First-principles data

We ran optB88-vdW on MoW2Ge3Si3 (Cm) and found that its density of states within about 0.4 eV of the Fermi level is 0.189 states/eV per atom. When the (11-20) surface plane of GaHf2C (R-3m) (9.8 Å film) is calculated with r2SCAN+SOC, the theoretical band gap is 0.00 eV. When Tl5LaS4 (P-1) is calculated with r²SCAN, the theoretical widest gap near the Fermi level is 1.071 eV and the theoretical gap between filled and empty levels is 1.071 eV. When ordered CuAl0.5Ga0.5Br4 (C2) is calculated with GGA-PBEsol, the mean distance from Ga to its 4 nearest neighbours is 2.358 Å and the mean distance from Al to its 4 nearest neighbours is 2.326 Å. We ran HSEsol on the (010) surface of TaNb2Mo3 (Amm2) (9.6 Å film) (remark: doubtful: it includes the strain energy of another functional's geometry) and found that its surface energy is 3.53 J/m2. We ran r2SCAN+rVV10 on a Ni atom occupying a Cd lattice site (Ni_Cd) in CdP2 (Pna2_1) (1 in 8) and found that its substitution energy is 0.93 eV. When a neutral W vacancy (site 3 of 3) in TaVW4Mo2 (P-4m2) (32-atom cell, from the pure elements) is calculated with r²SCAN, the formation energy is 4.06 eV. We ran r²SCAN on the (110) surface plane of ZnCuNiRh (F-43m) (6.1 Å film) and found that its mean distance to the nearest neighbour is 2.464 Å, its distance between the film's outermost nuclei is 4.260 Å and its shortest distance between two atoms is 2.404 Å. We ran HSE on the (110) surface of Heusler YAu2In (Fm-3m) (4.9 Å film) (remark: doubtful: it includes the strain energy of another functional's geometry) and found that its surface energy is 0.96 J/m2. When the (10-10) surface of AuZn5 (P-62m) (12.4 Å film) is calculated with r2SCAN+SOC, the work function is 3.87 eV. When a Rh atom occupying an In lattice site (Rh_In) in hexagonal InN (1 in 18) is calculated with r²SCAN, the lattice constant a is 3.543 Å, the lattice constant c is 5.708 Å, the mean distance from the doped site to its 4 nearest neighbours is 2.002 Å and the change in volume per atom is -0.456 %. We ran HSEsol on a two-dimensional structure of ordered GaTe0.25Se0.25S0.5 (remark: doubtful) and found that its ionization energy is 5.88 eV.